{"formula": "Y3NiZn2Al3", "sg": "P-62m, No. 189", "case": "neutral helium interstitial (He_i), 27 atoms/cell", "xc": "r2SCAN+rVV10", "D(E) averaged from about 0.4 eV below to about 0.4 eV above E_F [states/eV per atom]": 0.539}
{"formula": "Y8ZnAs3Te4", "sg": "R-3m, No. 166", "case": "substitutional aluminum on the arsenic site (AlAs), sublattice concentration 1/6", "xc": "BEEF-vdW", "D(E) averaged from about 0.4 eV below to about 0.4 eV above E_F [states/eV per atom]": 0.475}
{"formula": "PtSeTe", "sg": "C2/m, No. 12", "xc": "r2SCAN-L", "D(E) averaged from about 0.4 eV below to about 0.4 eV above E_F [states/eV per atom]": 0.330}
{"formula": "Ru2Si", "sg": "Pnma, No. 62", "case": "substitutional manganese on the silicon site (MnSi), sublattice concentration 1/8", "xc": "DFT-PBEsol", "D(E) averaged from about 0.4 eV below to about 0.4 eV above E_F [states/eV per atom]": 0.755}
{"formula": "WNi6Ga", "sg": "P4/mmm, No. 123", "case": "substitutional indium on the gallium site (InGa), sublattice concentration 1/4", "xc": "DFT (r2SCAN)", "D(E) averaged from about 0.4 eV below to about 0.4 eV above E_F [states/eV per atom]": 0.712}
{"formula": "PuNiGa", "sg": "P31m, No. 157", "case": "substitutional tantalum on the plutonium site (TaPu), sublattice concentration 1/9", "xc": "PBEsol+SOC", "remark": "not the ground state", "D(E) averaged from about 0.4 eV below to about 0.4 eV above E_F [states/eV per atom]": 1.704, "total spin magnetic moment of the cell [μB]": 35.27, "largest local spin magnetic moment μ_spin [μB]": 4.456, "maximum absolute m_orb over all atomic sites [μB]": 2.683}
{"formula": "Ba2AlTe4", "sg": "P21/m", "case": "neutral Ba vacancy (9-fold site), 28-atom cell", "xc": "DFT-PBEsol", "remark": "doubtful", "D(E) averaged from about 0.4 eV below to about 0.4 eV above E_F [states/eV per atom]": 0.069}
{"formula": "Y4CSeS2", "sg": "P2/m, No. 10", "xc": "r2SCAN+SOC", "D(E) averaged from about 0.4 eV below to about 0.4 eV above E_F [states/eV per atom]": 0.275}
{"formula": "HfMoSb", "sg": "I4/mmm, No. 139", "case": "neutral molybdenum antisite on the hafnium site (MoHf), 30 atoms/cell", "xc": "DFT-PBEsol", "D(E) averaged from about 0.4 eV below to about 0.4 eV above E_F [states/eV per atom]": 0.479}
{"formula": "Zr4GaC2P", "sg": "P-6m2, No. 187", "xc": "DFT-PBEsol", "D(E) averaged from about 0.4 eV below to about 0.4 eV above E_F [states/eV per atom]": 0.429}
{"formula": "Nb2C", "sg": "Pnma", "case": "Bi substituting for Nb (site 2 of 2), 1 in 16", "xc": "DFT-PBEsol", "D(E) averaged from about 0.4 eV below to about 0.4 eV above E_F [states/eV per atom]": 0.457}
{"formula": "SrCuO2", "sg": "Cmcm", "case": "Na substituting for Sr, 1 in 8", "xc": "hybrid DFT (HSE06)", "D(E) averaged from about 0.4 eV below to about 0.4 eV above E_F [states/eV per atom]": 0.129}
{"formula": "V3Co5", "sg": "Cmmm, No. 65", "xc": "DFT-PBEsol", "D(E) averaged from about 0.4 eV below to about 0.4 eV above E_F [states/eV per atom]": 1.146, "spin polarization ratio near the Fermi energy [%]": 0.40, "largest local spin magnetic moment μ_spin [μB]": 0.044}
{"formula": "Rh2Pt9Au", "sg": "P4/mmm, No. 123", "xc": "r2SCAN-L", "D(E) averaged from about 0.4 eV below to about 0.4 eV above E_F [states/eV per atom]": 1.518}
{"formula": "La6PtSe5", "sg": "C2/m, No. 12", "case": "substitutional hafnium on the lanthanum site (HfLa) (site 1 of 2), sublattice concentration 1/18", "xc": "DFT-PBEsol", "D(E) averaged from about 0.4 eV below to about 0.4 eV above E_F [states/eV per atom]": 0.578}
{"formula": "MnIr5Sn6", "sg": "P321, No. 150", "case": "large pair separation", "xc": "MS2", "D(E) averaged from about 0.4 eV below to about 0.4 eV above E_F [states/eV per atom]": 0.509, "spin polarization ratio near the Fermi energy [%]": -14.73, "total spin magnetic moment of the cell [μB]": 7.261, "largest local spin magnetic moment μ_spin [μB]": 3.602}